First-principles data

According to r2SCAN-L, a (001) slab of orthorhombic PtPd₈Sn₂ (space group Immm, orthorhombic) (17.8 Å thick film) has a density of electronic states g(E) within roughly 0.2 eV on either side of the Fermi level of 0.587 states/eV per atom.

According to DFT-HSE06, a (100) slab of orthorhombic MnVSb₂O₈ (space group Cmmm, orthorhombic) (9.7 Å thick film) has a work function φ of 6.20 eV.

At the DFT-PBEsol level, the (10-10) surface of Ti6MnP2 (space group P-62m) (5.9 Å film) shows a magnetization M of 0.36 μB per atom.

According to DFT-HSE06, S substituting for P (site 4 of 5) in Nb8AsP7 (space group Amm2) (1 in 14) has a density of electronic states g(E) within roughly 0.4 eV on either side of the Fermi level of 0.227 states/eV per atom.

At the TASK level, tetragonal Y₂Ir₃NiAl₄ (space group P4̄m2, tetragonal) shows a density of electronic states g(E) within roughly 0.4 eV on either side of the Fermi level of 0.475 states/eV per atom.

At the DFT-r2SCAN level, a (010) slab of δ-manganese orthogermanate (4.6 Å thick film) (remark: not the ground state; doubtful: the result may have an error that comes from the set-up or the analysis) shows a largest local spin magnetic moment μ_spin of 4.056 μ_B.

At the r2SCAN+SOC level, a (110) slab of cubic HfAgCuIn (space group F4̄3m, cubic) (6.9 Å thick film) shows a density of electronic states g(E) within roughly 0.2 eV on either side of the Fermi level of 0.667 states/eV per atom.

At the AM05 level, orthorhombic LiB₆C (space group Amm2, orthorhombic) (remark: doubtful: it includes the strain energy of another functional's geometry) shows a formation energy per atom of -0.23 eV atom⁻¹.

According to DFT-PBEsol, tetragonal CoNiCu₃Al₅ (space group P4mm, tetragonal) has a lowest zone-center optical phonon frequency (negative if imaginary) of 88.90 cm^-1.

At the DFT-r2SCAN level, a Pb_Cu center in trigonal ScCuSe₂ (space group P3m1, trigonal) (1/9 substitution) shows a lattice parameter a of 3.930 Å, a unit-cell parameter c of 6.512 Å, a ⟨dNN⟩ (dopant site, 4-fold coordination) of 2.797 Å and a ΔV/V (per-atom volumes) of 4.136 %.

At the DFT-r2SCAN level, I substituting for Cl in AgBi2Se3Cl (space group P21/m) (1 in 4) shows a substitution energy of 0.95 eV.

At the DFT-HSE06 level, a (112̄0) slab of rhombohedral CdInAsS (space group R3m, rhombohedral) (12.7 Å thick film) shows a calculated bandgap energy of 1.66 eV.

According to DFT-PBEsol, a (110) slab of tetragonal MoPt₄ (space group I4/mmm, tetragonal) (5.8 Å thick film) has a work function φ of 5.35 eV.

At the r2SCAN+D3(BJ) level, a Bᵢ× center in trigonal Ca₂LaSe₃ (space group P3̄m1, trigonal) (24-atom supercell, elemental reference states) (remark: doubtful: it includes the strain energy of another functional's geometry) shows a ΔEf of 2.90 eV.

According to SevenNet-l3i5 (machine-learned potential), a Re_Nb center in hexagonal WNbS₄ (space group P6̄m2, hexagonal) (1/4 substitution) (remark: doubtful: it includes the strain energy of another functional's geometry) has a substitution energy of 1.56 eV.

According to r2SCAN+SOC, Ti substituting for Zr in HfZrIr6 (space group P4/mmm) (1 in 4) has a density of electronic states g(E) within roughly 0.4 eV on either side of the Fermi level of 0.689 states/eV per atom.

According to r2SCAN+rVV10, a B_Fe× center in calcite-type iron borate (40-atom simulation cell) has a total spin moment per cell of 5 μ_B and a largest local spin magnetic moment μ_spin of 3.912 μ_B.

At the PET-OMAD-S (machine-learned potential) level, a V_Si× center in orthorhombic Y₃Si (space group Pnma, orthorhombic) (yttrium-rich, 32 atoms/cell) shows a ΔEf of 0.73 eV.

According to SOGGA, an Ag_Pd× center (site 1 of 4) in monoclinic Pd₈AgZn₂ (space group C2/m, monoclinic) (33-atom simulation cell) has a density of electronic states g(E) within roughly 0.4 eV on either side of the Fermi level of 0.777 states/eV per atom.

At the r2SCAN+rVV10 level, a freestanding sheet of trigonal FeNiTe (space group P3̄m1, trigonal) (2 monolayers) (remark: doubtful: differences from other cells or methods may come from unequal k-meshes, smearings or other settings) shows a largest local spin magnetic moment μ_spin of 2.959 μ_B.

According to DFT-r2SCAN, the (11-20) surface of Y3GeTe2 (space group P-3m1) (8.5 Å film) has a work function φ of 3.33 eV.

According to vdW-DF-cx, the (0001) surface of NiGeO3 (space group R-3) (18.2 Å film) has a largest local spin magnetic moment μ_spin of 1.573 μ_B.

According to DFT-HSE06, a (110) slab of orthorhombic CaY₂Se₄ (space group Imma, orthorhombic) (14.5 Å thick film) has a calculated lowest direct bandgap of 2.372 eV.

According to DFT-HSE06, Sr2Pd2Zn3 (space group C2/m) has a density of electronic states g(E) within roughly 0.4 eV on either side of the Fermi level of 0.372 states/eV per atom.